Computed values

[HSE06] monoclinic hafnium dioxide, lutetium substitutional on hafnium paired with a tantalum substitutional on hafnium: spin magnetic moment in the +1 charge state = 1 Bohr magnetons, spin magnetic moment in the 0 charge state = 0 Bohr magnetons, spin magnetic moment in the -1 charge state = 1 Bohr magnetons, spin magnetic moment in the -2 charge state = 2 Bohr magnetons
[HSE06] monoclinic ZrO2 (P21/c), Si on Zr's site next to interstitial F (remark: Si_Zr–F_i can rearrange into a lower defect; the host may rearrange around Si_Zr–F_i(+2); another spin is within 0.1 eV): spin magnetic moment in the +2 charge state = 3 Bohr magnetons
[HSE06] β-Si3N4 (P63/m), P on Si's site: spin magnetic moment in the +1 charge state = 0 Bohr magnetons, spin magnetic moment in the -1 charge state = 0 Bohr magnetons
[HSE06] zinc blende Si0.5Ge0.5, boron substitutional on silicon paired with an antimony substitutional on silicon, ordered alloy structure: spin magnetic moment in the 0 charge state = 0 Bohr magnetons
[HSE06] bixbyite indium sesquioxide (Ia-3), carbon substitutional on oxygen paired with a magnesium substitutional on indium (remark: C_O–Mg_In(+3) has rearranged away from the named sites): spin magnetic moment in the +3 charge state = 0 Bohr magnetons
[HSE06] corundum (aluminium oxide), carbon substitutional on aluminum paired with a missing aluminum atom (remark: the host may rearrange around C_Al–v_Al(-7); C_Al–v_Al(-7) may not be converged): spin magnetic moment in the -7 charge state = 1 Bohr magnetons
[HSE06] aluminium nitride, germanium substitutional on aluminum paired with a missing nitrogen atom (remark: Ge_Al–v_N(-4) may not be converged): spin magnetic moment in the -4 charge state = 0 Bohr magnetons
[HSE06] 4H-carborundum, boron substitutional on carbon paired with a chlorine substitutional on carbon: spin magnetic moment in the +2 charge state = 0 Bohr magnetons, spin magnetic moment in the +1 charge state = 1 Bohr magnetons, spin magnetic moment in the 0 charge state = 0 Bohr magnetons, spin magnetic moment in the -1 charge state = 1 Bohr magnetons, spin magnetic moment in the -2 charge state = 0 Bohr magnetons
[HSE06] beta-gallia, calcium substitutional on gallium paired with a missing oxygen atom: spin magnetic moment in the +3 charge state = 2 Bohr magnetons, spin magnetic moment in the +2 charge state = 1 Bohr magnetons, spin magnetic moment in the +1 charge state = 0 Bohr magnetons, spin magnetic moment in the -1 charge state = 0 Bohr magnetons
[HSE06] hafnon (hafnium orthosilicate), boron substitutional on silicon: spin magnetic moment in the +1 charge state = 2 Bohr magnetons, spin magnetic moment in the 0 charge state = 1 Bohr magnetons, spin magnetic moment in the -1 charge state = 0 Bohr magnetons
[HSE06] elemental silicon, substitutional bismuth paired with an oxygen interstitial defect: spin magnetic moment in the +1 charge state = 0 Bohr magnetons
[HSE06] α-quartz GeO2 (P3121), P on Ge's site next to Si on Ge's site (remark: P_Ge–Si_Ge(-1) has rearranged away from the named sites; the host may rearrange around P_Ge–Si_Ge(-1)): spin magnetic moment in the -1 charge state = 0 Bohr magnetons